Q: What does r²SCAN give for Pa3RhPt2P3 (P-6m2)?
A: The formation energy per atom is -1.3 eV/atom.

Task: estimate the r²SCAN result for LuAuGe (F-43m) (no spin).
Answer: formation energy per atom -0.8 eV/atom